Compound	Space group	Theory	Remark	Drude plasma frequency for light polarized along c [eV]
YV2Ge2	I4/mmm	DFT (PBEsol)	doubtful	2.370